{"formula": "LiCa2Pd3", "sg": "R-3m", "xc": "r2SCAN meta-GGA", "average Bader volume of Li [Å^3]": 3.3, "average Bader volume of Ca [Å^3]": 14.1, "average Bader volume of Pd [Å^3]": 26.7}